Simulation summary

dried amorphous SiO2, with strained, exposed Si and 1.4 free OH per nm², N atom (bonded to H, N and C) of intact adsorbed benzotriazole, coverage 0.69 per nm² by PBEsol ΔSCF on r2SCAN+rVV10 geometries (remark: not checked against measurements; one small patch, and a learned potential made the glass; the surface is metastable, as it has a lower form; less sure, as electrons probably drifted into a level that the hole pulls down) → core-level N 1s binding-energy shift (relative to N bonded to H, C and N in gaseous benzotriazole) 1.70 eV